gaseous CoCl2(NHMe2) (name: dichloro(dimethylamine)cobalt) was studied in ωB97X-D3(BJ), where its vibrational zero-point energy equals 2.677 eV.

Within r2SCAN+rVV10, a free-standing (111) film of 5 cation layers cut from non-polar orthorhombic (Pbcn) ZrO2 (indexed on a 5.0 × 5.6 × 5.2 Å cell, in-plane lattice relaxed, with areas as cut, bare) (remark: not checked against measurements; the Pbcn crystal isn't quite a minimum; the film left that phase as it relaxed, and what it became depends on the search) is found to have a lower principal in-plane strain from the bulk's lattice (positive if tensile) of -13.89 %, a higher principal in-plane strain from the bulk's lattice (positive if tensile) of -5.51 % and an energy gained by relaxing the in-plane lattice of 211.9 meV per cation.

The etch step (*Si)3SiH + H(g) → (*Si)2SiH2 + *Si• (H• breaking the Si-Si back bond) on Si(111), with one H on each top Si atom (1.15 nm² cell) was studied in HSE06-D3(BJ)//r2SCAN+rVV10 (remark: not checked against measurements), where its reaction energy from the separated reactants to the product equals -0.75 eV.

Within HISS, interstitial oxygen in amorphous indium gallium zinc oxide (In:Ga:Zn = 2:1:2) (at a site where it rests at charge 0 as a peroxide ion, with O bonded to Zn at 2.10 Å, In at 2.20 Å, In at 2.21 Å, and O bonded to In at 2.28 Å, In at 2.41 Å, In at 2.51 Å, Fermi level at the conduction band minimum, against ½O2) (remark: a learned potential made the glass; not checked against measurements, and a related check on crystals missed; one site in one model) is found to have a ΔEf (charge 0) of 0.95 eV and a ΔEf (charge -2) of -1.59 eV.

the gas-phase dissociative ionization e⁻ + W(CO)(N2) → W(N2) + CO⁺ + 2 e⁻ was studied in PBE0-D3(BJ)//ωB97X-D3(BJ) (remark: not checked against measurements; includes a large, rough spin-orbit shift; a ground state's spin is unsure), where its 0 K thermochemical limit for the reaction equals 15.79 eV.

a substitutional chlorine impurity (Cl_O) in amorphous InGaZnO₄ (original O-site coordination: 1 Ga + 3 Zn at 1.92, 1.94, 1.99 and 2.06 Å, respectively) was studied in r2SCAN meta-GGA (remark: a learned potential made the glass; not checked against measurements; one site in one model), where its reaction energy for filling the oxygen vacancy with ½Cl₂ (charge state 0 → +1, Fermi level at the CBM, negative if favorable) equals -2.75 eV and its reaction energy for filling the oxygen vacancy with ½Cl₂ (charge state +2 → +1, Fermi level at the CBM, negative if favorable) equals -2.88 eV.

An O atom (bonded to 2 Si at 1.62 Å with an angle of 139°; 5.4 Å into the amorphous SiO2 from the interface) in a stack of SiO2 on Si(001) (model 2) was studied in HSE06 hybrid DFT (remark: one small model of the interface), where its ground-state IAO charge of O equals -0.92 e.

the gas-phase dissociative electron attachment e⁻ + GeH2(iBu) → GeH2 + iBu⁻ was studied in B2GP-PLYP-D3(BJ)//ωB97X-D3(BJ) (remark: not checked against measurements), where its 0 K thermochemical limit for the reaction equals 2.11 eV.

the gas-phase reaction VEt4 + H2O → VEt3(OH) + C2H6 was studied in PBE0-D3(BJ) (remark: not checked against measurements), where its ΔH_rxn at 298 K equals -152.5 kJ/mol and its reaction entropy ΔSr (298 K, 1 bar) equals 6 J/(mol K).

Within HSE06 ΔSCF on r2SCAN geometries, an O atom (neighbours Zn at 1.94 Å (which has 4 O), In at 2.13 Å (5 O), In at 2.27 Å (4 O), In at 2.38 Å (5 O); 3.78 Å from the defect) at an O vacancy (charge 0; the missing O was bonded to 2 In and 1 Ga; nearest metals In at 2.0 Å, In at 2.4 Å, Ga at 2.6 Å, Zn at 3.1 Å and In at 3.8 Å) in amorphous oxide with a metal composition of In:Ga:Zn = 1:1:2 (remark: not checked against measurements; a learned potential made the glass) is found to have an O 1s core-level binding energy shift relative to the O average in the defect-free film of -0.08 eV.

A Ga atom (bonded to 4 O; 3.27 Å from the defect) at interstitial H (charge -1; as a hydroxyl; nearest metals In at 2.4 Å, In at 2.5 Å, In at 2.9 Å, Ga at 2.9 Å and Ga at 3.3 Å) in amorphous oxide with a metal composition of In:Ga:Zn = 3:1:1 was studied in HSE06 on r2SCAN geometries (remark: such values missed their lab check; a learned potential made the glass; metals trap two of the electrons, and in HSE06 such forms are almost never as stable as charge +1), where its ⁷¹Ga quadrupolar coupling constant C_Q equals 20.5 MHz.

An O atom (bonded to 2 In and 2 Zn; 3.02 Å from the defect) at interstitial H (charge -1; as a hydroxyl; nearest metals Zn at 2.4 Å, In at 2.5 Å, In at 2.6 Å, In at 2.9 Å and In at 3.1 Å) in amorphous oxide with a metal composition of In:Ga:Zn = 5:1:3 was studied in LAK on r2SCAN geometries (remark: such values missed their lab check; a learned potential made the glass; it may ionize in a larger cell; metals trap two of the electrons, and in HSE06 such forms are almost never as stable as charge +1; includes a lasting rearrangement of the glass), where its nuclear quadrupole coupling constant C_Q of ¹⁷O equals 3.66 MHz.

Within BEEF-vdW on rescaled rev-vdW-DF2 geometries, substitutional Rh at the Ru site 4.3 Å below the Al-terminated RuAl(100) surface (remark: the same calculation in rev-vdW-DF2 missed its lab check on pure metals) is found to have a ΔE_sub (Rh from Rh(s), Ru to Ru(s)) of -0.99 eV.

An Al atom (bonded to 4 O at 1.77 to 1.98 Å and 1 Si at 2.58 Å; 1.5 Å from the defect's centre; 0.2 Å into the amorphous Al2O3 from the interface) at an O vacancy (charge 0; 0.5 Å into the amorphous SiO2 from the interface) in a stack of non-crystalline Al₂O₃ layer over a non-crystalline SiO₂ underlayer was studied in HSE06 hybrid DFT (remark: one small model of the interface), where its ground-state IAO charge of Al equals 1.04 e.

The Wᵢ defect in alpha-Al₂O₃ (charge +1, spin 1/2, about Ci symmetry, nucleus: Al with 6 O at 1.79 to 2.22 Å and 1 W at 2.28 Å, 2.28 Å from the atom with the most spin, mean of 2 alike) was studied in r2SCAN on HSE06 geometries, where its e²qQ/h of ²⁷Al equals -12.4 MHz and its ∫(ρ↑ − ρ↓) dV over the atom's Voronoi cell equals 0.006 electrons.

Within DD-RSH-CAM, Rh on Si's site in beta-Si3N4 (P63/m) is found to have a dNN(Rh–N) at q = +1 of 1.79 Å, a Rh displacement from the ideal lattice site, charge state +1 of 0.21 Å, a dNN(Rh–N) at q = 0 of 1.84 Å, a Rh displacement from the ideal lattice site, charge state 0 of 0.30 Å, a dNN(Rh–N) at q = -1 of 1.91 Å and a Rh displacement from the ideal lattice site, charge state -1 of 0.24 Å.

Within rev-vdW-DF2//r2SCAN+rVV10, the reaction [C4H9O3P]H* + MoF6 → [C4H9O3P]MoF5* + HF at a full inhibitor layer of butylphosphonic acid (bound by BuPO3H2 + OH* → PC4H10O3* + H2O; 3.4 per nm²) on OH-terminated amorphous SiO₂ (4.1 OH nm⁻²) (cell footprint 1.45 nm²) (remark: not checked against measurements; from a constrained structure, not a true saddle; one patch of a glass that a learned potential made; the products lie above the transition state; the slab has a lower form; the top may be a constrained point on the way into the layer) is found to have a ΔE‡ relative to the separated reactants of 0.27 eV.

Within B3LYP-D4/C-PCM, the second transition state in the aqueous cleavage of the Si-O bond of Si(OH)2-O in the ring Si(OH)2O(Si(OH)2O)3 (a cluster model of SiO2) by H3PO4 (3 further explicit waters, etchant at 1 mol/L, associative path; at this point: Si-O breaks and H transfer) is found to have a Si–O distance to the leaving group of 1.922 Å and an imaginary-mode frequency νi (magnitude) of 426 1/cm.

Within ωB97M-V//ωB97X-D3(BJ), the gas-phase ion-pair formation e⁻ + InMe(OSiMe3) → InMe⁺ + OSiMe3⁻ + e⁻ (remark: not checked against measurements) is found to have a 0 K thermochemical limit for the reaction of 7.15 eV.

Within PBE0-D3(BJ)//ωB97X-D3(BJ), the gas-phase dissociative electron attachment e⁻ + BH(OMe)2 → B(OMe)2⁻ + H (remark: not checked against measurements) is found to have a 0 K thermochemical limit for the reaction of 4.04 eV.

Within BEEF-vdW on rev-vdW-DF2 geometries, an ordered monolayer of the phosphonic acid C12H11O3P (R-PO(OH)2 → RPO3H* + ½ H2, R = biphenyl-4-yl) on Cu(111) (clean surface) (4.55 molecules per square nanometre, with 2 in the computational cell) (remark: this kind of calculation missed its lab check; such changes were mostly too negative) is found to have a work function difference (coated minus uncoated) of -1.90 eV.

the electron-induced loss of a singly charged hydrogen cation from gas-phase GaH(AsH₃) leaving neutral Ga(AsH₃) and 2 free electrons was studied in B2GP-PLYP-D3(BJ)//ωB97X-D3(BJ) (remark: not checked against measurements), where its 0 K thermochemical limit for the reaction equals 16.31 eV.

The reaction O-H* + Hf(NMe2)4 → O-Hf(NMe2)3* + HNMe2 (Hf(NMe2)4 = tetrakis(dimethylamido)hafnium) at a full inhibitor layer of (dimethylamino)trimethylsilane (bound by SiMe3(NMe2) + H* → SiC3H9* + C2H7N; 2.5 per nm²), less one molecule per cell, on OH-terminated amorphous HfO₂ (6.7 OH nm⁻²) (cell footprint 1.19 nm²) was studied in ωB97M-V//r2SCAN+rVV10 (remark: not checked against measurements; from a constrained structure, not a true saddle; one patch of a glass that a learned potential made), where its ΔE‡ relative to the separated reactants equals -1.36 eV and its transition-state destabilization by the inhibitor (positive if raised), inhibited minus uninhibited surface at their respective best sites equals 0.77 eV.

orthorhombic CaRhSn₂ (Cmcm, no. 63) (r2SCAN-relaxed structure, a < c < b) was studied in DFT (PBEsol), where its ballistic conductance per unit area across the (111) plane equals 0.447 ×10¹⁵ S/m².

Within PBE0-D3(BJ)/SMD//B3LYP-D4, OH⁻ attack on Si(OSiH₃)(SiH₃)₂–H (molecular model of native silicon oxide) in water with rupture of the Si–H bond (3 additional explicit water molecules, 1 M etchant, associative mechanism) (remark: this method missed its lab check; the change with temperature is unreliable; rough, as its top isn't a saddle) is found to have a log10 of the Eyring rate constant per bond (s⁻¹) at 80 °C and 1 M etchant of 5.8.

Within HISS + one-dimensional multiphonon theory with HSE06 coupling, F on C's site next to a vacancy of Si in 4H-SiC (P63mc) (on the hexagonal site of C and the quasi-cubic site of Si, net spin 1 μB at charge 0 and 0 μB at charge -1) (remark: from an extrapolated curve; other routes probably dominate; such values missed their lab check badly, and real capture can be far faster) is found to have a hole-capture cross section of the -1 charge state at room temperature, direct multiphonon process of 7.5e-24 cm².

the gas-phase dissociation GaCl2I⁻ → GaCl2⁻ + I was studied in ωB97M-V//ωB97X-D3(BJ) (remark: not checked against measurements), where its energy of dissociation at 0 K equals 1.71 eV.

Within HSE06 hybrid DFT, interstitial O near the interfaces of the Si(001)/SiO₂/HfO₂ stack (3.5 Å into the Si from interface 1, the upper (001) face of Si against SiO2, bonded to 2 Si at charge 0) (remark: one site in one model) is found to have an integrated spin density in charge state 0 of 0.00 μ_B, a shortest interatomic distance from the O atom to a bonded neighbour, Si, charge state 0 of 1.618 Å and an IAO partial charge on O (charge state 0) of -0.92 e.

a N3≡Ga• dangling bond near the Si₃N₄/Al₀.₂₅Ga₀.₇₅N polar-face interfaces (0.6 Å into the Al0.25Ga0.75N from interface 1, the metal face, (0001), of Al0.25Ga0.75N against Si3N4, total charge 0, reaction: Ga• + H2 → Ga-H + H) was studied in r2SCAN+rVV10 (remark: one path at one site in one model; the released atom ends up bonded, not free; an end point may not be fully relaxed; more than one step, with one saddle converged; the path dips below its start; not checked against measurements), where its ΔE‡ (forward) equals 0.29 eV.

A Ga atom (bonded to 5 O; 3.51 Å from the defect) at an O vacancy (charge 0; the missing O was bonded to 3 Ga; nearest metals Ga at 1.5 Å, Ga at 1.7 Å, Ga at 2.0 Å, Ga at 2.8 Å and Ga at 3.1 Å) in Ga₂O₃ with an amorphous structure was studied in r2SCAN meta-GGA (remark: not checked against measurements; a learned potential made the glass; with the core hole its sign may differ), where its Ga 1s XPS binding energy shift (initial-state approximation) referenced to the mean of all Ga sites in the defect-free film equals -0.19 eV and its initial-state Ga 1s core-level binding energy shift relative to the same atom in the defect-free structure equals -0.01 eV.

Within r2SCAN meta-GGA, the Zn(Al) defect in YAG (Al₅O₁₂Y₃) (Ia3̄d, no. 230) (24d Wyckoff site with 4 oxygen neighbors, average site–O distance 1.77 Å) (remark: this charge state isn't settled) is found to have an on-site magnetic moment of Zn in the +2 charge state, integrated over the PAW sphere of 0.00 μ_B.

Within r2SCAN+rVV10, the reaction Me* → CH2* + H* (ligand's decomposition on a metal; following CH4 → Me* + H) on Ru(0001) surface, no adsorbates or surface termination groups (cell cross-section 1.01 nm² parallel to the surface) is found to have an Ea of 0.43 eV and a reverse reaction barrier of 0.63 eV.